First-principles data

formula	system	method	remark	C 1s core-level shift relative to C bonded to 3 H and Ga in gas-phase GaMe3 [eV]
amorphous SiO2 bearing 4.1 OH groups per square nanometer	C atom (in CH3Ga; bonded to 3 H and Ga) of the adsorbed product of the step O-H* + O-GaMe2* → (O)2GaMe* + CH4 (earlier: GaMe3 binds at O-H and loses Me as CH4), coverage 0.69 per nm²	HSE06 ΔSCF on r2SCAN+rVV10 geometries	not checked against measurements; one small patch, and a learned potential made the glass; the surface is metastable, as it has a lower form; the product may have lower forms	0.80